DFT results

Crystal & Symmetry & System & Functional & Work function φ [eV] \\
\hline
Ti$_{4}$C$_{2}$O & C2/m & (001) slab, 9.2 Å film & BEEF-vdW & 4.56 \\